We ran r2SCAN+rVV10 on BiIn3Te2 [P-3m1] and found that its cell volume per atom is 29.7 Å³ per atom.
We ran DFT-r2SCAN on MgGe64 [P-43m] (spin polarization neglected) and found that its cell volume per atom is 22.9 Å³ per atom.
When Ge4Te3S [P2/c] is calculated with r2SCANh, the calculated band gap is 0.74 eV.
When CaRh2Ge2 (103) [I4/mmm] is calculated with DFT (LDA), the work function Φ is 4.35 eV.